According to r²SCAN molecular dynamics, the recoil ejection of NH2 from the surface of restructured a-Si3N4 with NH2 and NH (single 6.206 eV recoil event, entire NH2 fragment knocked perpendicularly away from the surface, initially held by 1 N–Si bond with its N atom 0.75 Å lower than the highest atom, lateral cell area 1.16 nm², 0 K) (remark: a learned potential made the glass) has a F_restoring on NH2 at t = 6.34 fs of 4.53 eV/Å, a F_restoring on NH2 at t = 15.1 fs of 3.45 eV/Å, a F_restoring on NH2 at t = 25.6 fs of 1.54 eV/Å, a F_restoring on NH2 at t = 42.1 fs of 0.53 eV/Å and a F_restoring on NH2 at t = 61.12 fs of 0.22 eV/Å.
According to PBEsol on rescaled r²SCAN geometries, a free-standing 3.07 nm thick (111) film of Al3Sc in Pm-3m (13 atomic layers, 300 K, current along [1-21]) (remark: not checked against measurements) has a ballistic conductance per unit width G/W of 14.6 G₀/nm, a ballistic Landauer conductance per cross-sectional area G/A of 0.369 ×10¹⁵ S/m², a (G_bal/A)/(G_bal/A)_bulk of 0.652 and an electrical conductivity normalized to the bulk value for the same constant relaxation time of 0.459.
At the RPBE//r²SCAN+rVV10 level, the reaction 1/2 Br2(g) → Br(surface) on Al(110) + 17.8 Br/nm² (adsorbed on the bare surface) (0.90 nm^2 surface supercell) (remark: r2SCAN+rVV10 missed its lab check; a rebuilt layer, which a real surface needn't reach) shows a mean energy of reaction for building up this coverage from zero of -1.22 eV and an average reaction energy from 13.3 per nm² to this coverage of -0.35 eV.
According to r²SCAN ΔSCF on HSE06 geometries, an O atom (bonded to 3 Al at 1.71 to 1.91 Å; 1.9 Å into the amorphous Al2O3 from the interface) in a stack of Al2O3-covered, arsenic-terminated GaAs(001) (remark: atoms' shifts narrowly missed their lab check; one small model of the interface) has an O 1s chemical shift from the average binding energy in the bulk-like region of the amorphous Al2O3 of -0.56 eV.
According to r²SCAN + Boltzmann transport with a constant mean free path, B20Na3 in Cmmm, #65 (structure optimized with r2SCAN, axes chosen so that b > a > c) (remark: not checked against measurements) has a relative resistivity change in a transverse magnetic field (orbital effect, averaged over three axes, B times mean free path of 100 T nm) of 1.8 %, a relative resistivity change in a transverse magnetic field (orbital effect, averaged over three axes, B times mean free path of 1000 T nm) of 45 %, an ordinary (orbital) longitudinal magnetoresistance averaged over three axes at a field–mean-free-path product of 100 T nm of 0.43 % and an ordinary (orbital) longitudinal magnetoresistance averaged over three axes at a field–mean-free-path product of 1000 T nm of 8.3 %.
At the r2SCAN level, La_Al in ordered Ga0.125Al0.875N in Cm, #8 (ordered-alloy cell, site 2a, N coordination number 4, mean interatomic distance to these N atoms 1.90 Å) shows a number of unpaired electrons in the +1 charge state of 1 and a number of unpaired electrons in the 0 charge state of 0.0.
At the r²SCAN + T-matrix and Boltzmann transport level, La_Al in wurtzite AlN in P6_3mc, #186 (neutral charge state, defect density 1×10²⁰ cm⁻³) (remark: this method missed its lab check) shows an average phonon-defect scattering rate at 2 THz due to force-constant changes only of 1.8 ns⁻¹, an average phonon-defect scattering rate at 3 THz due to force-constant changes only of 15 ns⁻¹, an average phonon-defect scattering rate at 4 THz due to force-constant changes only of 120 ns⁻¹, an average phonon-defect scattering rate at 6 THz due to force-constant changes only of 180 ns⁻¹, an average phonon-defect scattering rate at 8 THz due to force-constant changes only of 110 ns⁻¹ and an average phonon-defect scattering rate at 12 THz due to force-constant changes only of 47 ns⁻¹.
According to ωB97M-V/SMD//B3LYP-D4, the aqueous cleavage of the Si-H bond of Si-H on the dimer of a nine-atom cage cut from Si(100) and capped with H (a cluster model of silicon) by water (extra explicit H2O: 3, medium: pure water, mechanism: associative) (remark: this method missed its lab check) has a relative Gibbs energy of the pre-reactive complex (25 °C, separated reactants as zero) of 20.6 kJ/mol, a ΔG(separated reactants → intermediate adduct) at 25 °C of 118.2 kJ/mol, a G(TS2) − G(separated reactants) for Si–H cleavage with 2 H transfers at 25 °C of 138.6 kJ/mol and a relative free energy of the product complex (PC) at 25 °C, with the sum of the isolated reactants set to zero of -20.8 kJ/mol.